Calculations on tetragonal Zr<sub>8</sub>NiPtGa<sub>2</sub> (No. 89) with MACE-MPA-0 (machine-learned potential) yield an elastic constant C44 of 45.42 GPa, a Poisson's ratio (Hill average) of 0.348, a longitudinal speed of sound in a polycrystal of 4.553 km/s, a transverse speed of sound in a polycrystal of 2.199 km/s and an elastic Debye temperature of 270.7 K.
With SevenNet-0 (machine-learned potential), we obtain for tetragonal Fe<sub>7</sub>Pd (No. 139) an elastic constant C44 of 53.72 GPa, a Poisson's ratio (Hill average) of 0.399, a longitudinal speed of sound in a polycrystal of 5.008 km/s, a transverse speed of sound in a polycrystal of 2.051 km/s and an elastic Debye temperature of 298.9 K.